Calculated properties

| crystal | system | functional | remark | result |
|---|---|---|---|---|
| bare β-Ga2O3(010) | Mo atom (bonded to 2 O and 2 Cl, and to 2 O of the surface) of intact adsorbed MoO2Cl2, coverage 0.73 per nm² | r2SCAN ΔSCF on r2SCAN+rVV10 geometries | its lab check passed, but had no case like this; the surface is metastable, as it has a lower form; its calibration, in a metal, may not carry over; at best metastable, as a reacted form is lower; less sure, as electrons probably drifted into a level that the hole pulls down; functionals disagree widely; less sure for a transition metal in a compound | Mo 3d5/2 core-level binding energy (CLBE, from the surface's pre-adsorption vacuum level, aligned to one measured peak) 238.27 eV |
| bare Mo(110) | surface Mo atom (bonded to 10 Mo, and to N and Si of the adsorbate; 0.2 Å above the adsorbate-free surface's top heavy atom; one of 2 alike) beside intact adsorbed SiH2(NHtBu)2, coverage 0.65 per nm² | RPBE ΔSCF on r2SCAN+rVV10 geometries | its lab check passed, but had no case like this; at best metastable, as a reacted form is lower | Mo 3d5/2 core-level binding energy (CLBE, Fermi-level reference, aligned to one measured peak) 227.81 eV; ΔE$_B$(Mo 3d5/2) relative to the substrate line -0.09 eV |